Calculations on ScZn2SbO6 (space group R3) (+3.6% uniaxial strain along [0001], other dimensions held) with GGA-PBEsol yield a strain energy Es of 10.81 meV/atom and a σ_uniaxial (tensile > 0) of 8.435 GPa. Calculations on tetragonal In3Ru (space group P4_2/mnm) (+0.8% uniaxial strain parallel to [110]) with MACE-MPA-0 (machine-learned potential) yield a strain energy Es of 0.550 meV/atom and a σ_uniaxial (tensile > 0) of 0.966 GPa. Calculations on TeO3 (space group R-3c) (+2% uniaxial strain along [0001]) with AM05 yield a calculated Eg (direct) of 1.313 eV. Calculations on CuAu-ordered AlGaN2 (P = 4 GPa) with LDA yield a hole effective mass mh* harmonically averaged over directions of 0.558 m_e. With r²SCAN0, we obtain for Sr2GeSe3 (space group P-3m1) a calculated Eg (direct) of 3.081 eV. Calculations on hexagonal PdLaSi (space group P-6m2) (-1.2% uniaxial strain parallel to [1-100]) with r²SCAN yield a softest optical mode frequency at q = 0 (negative if unstable) of 92.58 cm⁻¹. Calculations on rhombohedral LaF2Cl (space group R-3m) with CHGNet 0.3.0+D3(BJ) (machine-learned potential) (remark: without LO-TO splitting) yield a highest optical phonon frequency at Γ of 326 cm⁻¹. With SCAN+rVV10, we obtain for monoclinic Al5GaP5As (space group Cm) (biaxial ε∥ = +1%, (001) plane) a strain energy Es of 2.493 meV/atom and an average in-plane stress (tensile positive) of 1.866 GPa. Calculations on trigonal Mg2SeS (space group P3m1) (1:1 superlattice) with r²SCAN yield a volume of 24 Å3/atom. Calculations on RbNa2P (space group Pmmn) with r²SCAN0 yield a calculated Eg of 1.7 eV. Calculations on tetragonal Cu2YGeSi (space group I4mm) with GGA-PBEsol yield a softest optical mode frequency at q = 0 (negative if unstable) of 93.44 cm⁻¹. With r²SCAN+rVV10, we obtain for Mg2PbSnSe4 (space group Pmm2) an electron band mass of 0.21 m_e.